First-principles data

* CrVS4 (space group P-6m2, no. 187), +1.5% biaxial strain in the (0001) plane, other dimensions held: DFT-LDA DOS within ~0.2 eV of EF 0.498 states/eV per atom, maximum local spin moment 0.000 μ_B
* PdCoNi6 (space group P4/mmm): GGA-PBEsol DOS within ~0.2 eV of EF 1.382 states/eV per atom, spin polarisation of the electronic states near the Fermi level -74.56 %, maximum local spin moment 1.771 μ_B
* PdCoTe2Se2 (space group P2/m, no. 10): GGA-PBEsol DOS within ~0.2 eV of EF 0.376 states/eV per atom
* TiTa (space group P4/mmm, no. 123): TPSS DOS within ~0.2 eV of EF 1.533 states/eV per atom, average Fermi velocity 3.540 10⁵ m/s
* PbZnSeTe (space group Fmmm), at 2 GPa: revPBE DOS within ~0.2 eV of EF 0.513 states/eV per atom
* CoSi (cobalt monosilicide) (space group P63/mmc, no. 194), started as NiAs type: GGA-PBEsol DOS within ~0.2 eV of EF 0.498 states/eV per atom, average Fermi velocity 5.286 10⁵ m/s, Hill-averaged shear modulus GH 48.24 GPa, E_Hill 133.9 GPa, relative total energy (P213 phase taken as zero) 275.2 meV/atom
* BaBiO3 (space group Pm-3m): GGA-PBE DOS within ~0.2 eV of EF 0.170 states/eV per atom
* LuAg2In (space group Fm-3m, no. 225): GGA-PBEsol DOS within ~0.2 eV of EF 0.334 states/eV per atom, average Fermi velocity 7.786 10⁵ m/s
* RuPdNi2Ge4 (space group Pm), +1% biaxial strain in the (001) plane: BLYP DOS within ~0.2 eV of EF 0.543 states/eV per atom, E_strained − E_unstrained 1.652 meV/atom, average in-plane stress (σxx + σyy)/2 (tensile > 0) 1.349 GPa
* NiAs-type PtSb (space group P63/mmc, no. 194): DFT-LDA DOS within ~0.2 eV of EF 0.482 states/eV per atom, average Fermi velocity 7.397 10⁵ m/s
* SrZn2N2 (space group P2/m, no. 10), -0.8% uniaxial strain along [100]: optB88-vdW DOS within ~0.2 eV of EF 0.213 states/eV per atom, E_strained − E_unstrained 0.290 meV/atom, σ_uniaxial (tensile > 0) -0.749 GPa
* CrCS (space group Pmn21, no. 31), -0.8% biaxial strain in the (001) plane: SCAN DOS within ~0.2 eV of EF 0.621 states/eV per atom, E_strained − E_unstrained 0.895 meV/atom, average in-plane stress (σxx + σyy)/2 (tensile > 0) -1.656 GPa